Simulation summary

- Cs2TiGeO5 in R3, no. 146: DFT (r2SCAN) rigidity modulus 11 GPa, elastic modulus (E) 29 GPa
- Ni2Pd4Cu3In3 in P-1, no. 2: DFT (r2SCAN) rigidity modulus 61 GPa, elastic modulus (E) 162 GPa
- double perovskite Ba2MgUO6: DFT (r2SCAN) rigidity modulus 62 GPa, elastic modulus (E) 158 GPa
- MnAl7Nb8O31F in Pm: DFT (r2SCAN) rigidity modulus 73 GPa, elastic modulus (E) 194 GPa
- La8Bi7IO32 in P1, no. 1: DFT (r2SCAN) rigidity modulus 46 GPa, elastic modulus (E) 122 GPa
- Zr3Cu3GeSi2 in Fmmm, no. 69: DFT (r2SCAN) rigidity modulus 95 GPa, elastic modulus (E) 234 GPa
- CaMg3Ni2H8 in C2/c, no. 15: DFT (r2SCAN) rigidity modulus 28 GPa, elastic modulus (E) 71 GPa
- HfRu3 in Cmcm: DFT (r2SCAN) rigidity modulus 33 GPa, elastic modulus (E) 95 GPa
- Pt6Sn5 in C2/c, no. 15: DFT (r2SCAN) rigidity modulus 46 GPa, elastic modulus (E) 126 GPa
- Fe2P in R-3m, no. 166: DFT (r2SCAN) rigidity modulus 51 GPa, elastic modulus (E) 132 GPa
- AuInSn in F-43m: DFT (r2SCAN) rigidity modulus 18 GPa, elastic modulus (E) 49 GPa
- Sc12V8C19 in R3m, no. 160: DFT (r2SCAN) rigidity modulus 128 GPa, elastic modulus (E) 311 GPa
- Zr24IrO47 in P1, no. 1: DFT (PBEsol) rigidity modulus 86 GPa, elastic modulus (E) 225 GPa
- NaIn5Se8 in F-43m: r2SCAN+rVV10 rigidity modulus 11 GPa, elastic modulus (E) 30 GPa
- RbAlSe2 in C2/c, no. 15: r2SCAN+rVV10 rigidity modulus 9 GPa, elastic modulus (E) 24 GPa
- Hf2Ni2Pd3Pt in Cm, no. 8: DFT (r2SCAN) rigidity modulus 93 GPa, elastic modulus (E) 243 GPa
- Y2Ru3Ir in R-3m, no. 166: DFT (r2SCAN) rigidity modulus 48 GPa, elastic modulus (E) 133 GPa
- NaLa4Co2Zn2B2 in I4/mmm, no. 139: r2SCAN+rVV10 rigidity modulus 24 GPa, elastic modulus (E) 60 GPa
- Dy2ScSi2 in P4/mbm, no. 127: DFT (r2SCAN) rigidity modulus 66 GPa, elastic modulus (E) 159 GPa
- SrPbPt2O6 in P21/m: DFT (r2SCAN) rigidity modulus 32 GPa, elastic modulus (E) 84 GPa
- Sn5(PO4)6 in R3, no. 146: DFT (r2SCAN) rigidity modulus 49 GPa, elastic modulus (E) 117 GPa
- W3Al in P4/nmm, no. 129: DFT (PBEsol) rigidity modulus 124 GPa, elastic modulus (E) 319 GPa
- Cs2Ag in P42/mnm, no. 136: DFT (r2SCAN) rigidity modulus 2 GPa, elastic modulus (E) 4 GPa
- HfTi3N4 in I4/mmm, no. 139: DFT (r2SCAN) rigidity modulus 188 GPa, elastic modulus (E) 462 GPa